DFT results

At the HSE06 level, the Li_Si^{0} defect in Li2In2SiS6 (space group Cc) (vs. pure elements, 44 atoms/cell) shows a defect formation energy of 2.9 eV. At the OFR2 level, the C_i^{0} defect in ZrNbGe2Sb2 (space group P4mm) (vs. pure elements, 24 atoms/cell) (remark: doubtful: it includes the strain energy of another functional's geometry) shows a defect formation energy of 2.1 eV. According to PBEsol, a neutral Ge-on-Si antisite (site 6 of 8) in SnGeSi8 (space group P1) (30-atom cell, from the pure elements) has a defect formation energy of 0.0 eV. At the r2SCAN+D3(BJ) level, the H_i^{0} defect in Zr3SeTe5 (space group P3m1) (vs. pure elements, 36 atoms/cell) shows a defect formation energy of 0.9 eV. At the AM05 level, a neutral As vacancy (site 3 of 4) in Ga8As5Sb3 (space group Pmm2) (32-atom cell, from the pure elements) (remark: doubtful: it includes the strain energy of another functional's geometry) shows a defect formation energy of 3.2 eV. At the PBEsol level, the V_Au^{0} defect (site 1 of 3) in PdAu3 (space group Pmm2) (32-site supercell, μ_Pd at the Pd-rich limit) shows a defect formation energy of 0.8 eV. According to PBEsol, the V_La^{0} defect (next to 3 As, 2 Bi and 1 Sb) in La4As2SbBi (space group P2/m) (vs. pure elements, 32 atoms/cell) has a defect formation energy of 5.5 eV. At the HSE06 level, the V_Au^{0} defect in Pd5Au2Ag (space group Pbam) (vs. pure elements, 32 atoms/cell) (remark: doubtful: it includes the strain energy of another functional's geometry) shows a defect formation energy of 1.7 eV.